Calculated properties

At the DFT-r2SCAN level, a tungsten dopant on a vanadium site in fluorite-type vanadium dihydride (substituted fraction x = 1/16) shows an electronic density of states near the Fermi level (within about 0.4 eV) of 0.501 states/eV per atom. At the DFT (LDA) level, a neutral nickel monovacancy in cubic Ni4CuIn (space group No. 216) (24 atoms per supercell) shows an electronic density of states near the Fermi level (within about 0.4 eV) of 1.045 states/eV per atom, an electron spin polarization in an energy window around EF of -2.67 %, a net μ_spin per cell of 0.562 Bohr magnetons and a maximum local spin moment of 0.051 Bohr magnetons. At the HSEsol level, orthorhombic Hf4Ni4BiSb3 (space group No. 42) (remark: doubtful: the average over energy may be far from the value at the Fermi level itself, and can even change the other way) shows an electronic density of states near the Fermi level (within about 0.4 eV) of 0.440 states/eV per atom. According to optB86b-vdW, neutral antisite tungsten on the platinum sublattice (site 2 of 5) in tetragonal WPt14Pd (space group No. 123) (32 atoms per supercell) has an electronic density of states near the Fermi level (within about 0.4 eV) of 1.139 states/eV per atom. At the SCAN+rVV10 level, a selenium dopant on a sulfur site (next to 4 Ni) in cubic CoNi5S8 (space group No. 216) (x_Se = 6.25%) shows an electronic density of states near the Fermi level (within about 0.4 eV) of 0.532 states/eV per atom. At the DFT-PBEsol level, a neutral Pd vacancy (next to 3 In and 9 Pd) in Pd5In (space group R32) (24-atom cell) shows an electronic density of states near the Fermi level (within about 0.4 eV) of 0.935 states/eV per atom. At the MN12-SX level, neutral antisite aluminum on the scandium sublattice in trigonal Sc3AgAl3Ge2 (space group No. 157) (27 atoms per supercell) shows an electronic density of states near the Fermi level (within about 0.4 eV) of 0.367 states/eV per atom. At the r2SCAN+D3(BJ) level, monoclinic Ti5Sn2 (space group No. 12) shows an electronic density of states near the Fermi level (within about 0.4 eV) of 1.004 states/eV per atom. At the DFT-r2SCAN level, a neutral scandium monovacancy in cubic Sc6Al2CO (space group No. 225) (30 atoms per supercell) shows an electronic density of states near the Fermi level (within about 0.4 eV) of 0.431 states/eV per atom. At the DFT-r2SCAN level, trigonal VNbCSn (space group No. 164) shows an electronic density of states near the Fermi level (within about 0.4 eV) of 0.591 states/eV per atom. According to MS-B86bl, cubic Mg3Co4Si4 (space group No. 217) has an electronic density of states near the Fermi level (within about 0.4 eV) of 0.420 states/eV per atom. According to r2SCAN+SOC, a neutral carbon monovacancy (next to 3 Al and 3 Zr) in rhombohedral Al4HfZr2C6 (space group No. 166) (52 atoms per supercell) has an electronic density of states near the Fermi level (within about 0.4 eV) of 0.148 states/eV per atom. According to HISS, In3AlAsSb3 (space group P3m1) has an electronic density of states near the Fermi level (within about 0.4 eV) of 0.027 states/eV per atom. According to DFT-PBEsol, tetragonal Zr4Zn3Al (space group No. 123) has an electronic density of states near the Fermi level (within about 0.4 eV) of 0.737 states/eV per atom. According to DFT-PBEsol, Sr4RhAg (space group C2/c) has an electronic density of states near the Fermi level (within about 0.4 eV) of 0.605 states/eV per atom, a polycrystalline shear modulus in the Voigt-Reuss-Hill approximation of 10.39 GPa, an E_VRH of 27.28 GPa, a Poisson's ratio from the Hill-averaged bulk and shear moduli of 0.313, a polycrystalline longitudinal sound velocity of 2.875 km/s and a speed of sound (shear waves, polycrystal) of 1.500 km/s. At the DFT-HSE06 level, hexagonal TaCo6Ge6 (space group No. 191) shows an electronic density of states near the Fermi level (within about 0.4 eV) of 0.284 states/eV per atom. According to HSE06+D3(BJ), hexagonal Ta2WVS8 (space group No. 187) (remark: doubtful) has an electronic density of states near the Fermi level (within about 0.4 eV) of 0.157 states/eV per atom. At the DFT-r2SCAN level, an iron dopant on a germanium site in A15 Mo3Ge (substituted fraction x = 1/8) shows an electronic density of states near the Fermi level (within about 0.4 eV) of 0.514 states/eV per atom, an electron spin polarization in an energy window around EF of -7.46 % and a maximum local spin moment of 2.921 Bohr magnetons. According to DFT (LDA), tetragonal CaIr2Sn2 (space group No. 129) has an electronic density of states near the Fermi level (within about 0.4 eV) of 0.481 states/eV per atom. At the r2SCAN+SOC level, Si substituting for Ge (5-fold site) in Ni2ZrGe2 (space group P4/nmm) (1 in 16) shows an electronic density of states near the Fermi level (within about 0.4 eV) of 0.498 states/eV per atom. At the DFT-HSE06 level, orthorhombic Ca8Pd3Au3Zn2 (space group No. 42) shows an electronic density of states near the Fermi level (within about 0.4 eV) of 0.401 states/eV per atom. At the DFT-PBEsol level, a palladium dopant on a platinum site in tetragonal Pt2NiGa (space group No. 123) (substituted fraction x = 1/16) shows an electronic density of states near the Fermi level (within about 0.4 eV) of 0.815 states/eV per atom, an electron spin polarization in an energy window around EF of -12.58 %, a net μ_spin per cell of 3.452 Bohr magnetons and a maximum local spin moment of 0.320 Bohr magnetons. At the DFT-r2SCAN level, tetragonal LaIr2Ge (space group No. 141) shows an electronic density of states near the Fermi level (within about 0.4 eV) of 0.379 states/eV per atom. At the DFT (LDA) level, a cobalt dopant on an iron site (next to 4 Fe and 8 Pt) in monoclinic Fe3Pt5 (space group No. 15) (substituted fraction x = 1/12) shows an electronic density of states near the Fermi level (within about 0.4 eV) of 0.898 states/eV per atom, an electron spin polarization in an energy window around EF of -41.75 %, a net μ_spin per cell of 43.07 Bohr magnetons and a maximum local spin moment of 3.053 Bohr magnetons. According to N12-SX, hexagonal Mg2La (space group No. 194) has an electronic density of states near the Fermi level (within about 0.4 eV) of 0.799 states/eV per atom. At the DFT-PBEsol level, a neutral calcium monovacancy in tetragonal CaZn2AlSi (space group No. 119) (25 atoms per supercell) shows an electronic density of states near the Fermi level (within about 0.4 eV) of 0.280 states/eV per atom. At the MS-B86bl level, CaAg2Ga (space group Pnma) shows an electronic density of states near the Fermi level (within about 0.4 eV) of 0.347 states/eV per atom. At the DFT-r2SCAN level, Ga substituting for Fe in Fe2Al3Si (space group Fd-3m) (1 in 8) (remark: doubtful: the average over energy may be far from the value at the Fermi level itself, and can even change the other way) shows an electronic density of states near the Fermi level (within about 0.4 eV) of 0.493 states/eV per atom. According to r2SCAN+SOC, a zirconium dopant on a calcium site (next to 4 Au and 3 Pt) in orthorhombic Ca2PtAu (space group No. 38) (substituted fraction x = 1/12) has an electronic density of states near the Fermi level (within about 0.4 eV) of 0.457 states/eV per atom. According to r2SCAN+SOC, a neutral Y vacancy in MgYCu4 (space group F-43m) (24-atom cell) has an electronic density of states near the Fermi level (within about 0.4 eV) of 0.490 states/eV per atom. According to DFT (LDA), tetragonal Fe6Co4PtNi (space group No. 99) has an electronic density of states near the Fermi level (within about 0.4 eV) of 1.104 states/eV per atom, an electron spin polarization in an energy window around EF of -65.91 % and a maximum local spin moment of 2.834 Bohr magnetons. According to r2SCAN+SOC, neutral antisite palladium on the lanthanum sublattice (6-fold site) in hexagonal LaPd4B (space group No. 191) (36 atoms per supercell) has an electronic density of states near the Fermi level (within about 0.4 eV) of 0.362 states/eV per atom.